DFT results

formula; case; theory; remark; E_seg at the most favorable segregation site, relative to a substitutional site in bulk Cu (negative if bound) [eV]
ruthenium impurity at the asymmetric Σ9 CSL boundary on (111)/(-1-15), tilted about [1-10], in fcc Cu; solute coverage of one atom per 1.00 nm²; PBEsol; the same calculation in r2SCAN missed its lab check; -0.15